1. MgZnO2 in P4/mmm, -3% uniaxial strain along [110]: GGA-PBEsol energy relative to the unstrained cell 6.172 meV/atom, uniaxial stress, positive in tension -7.046 GPa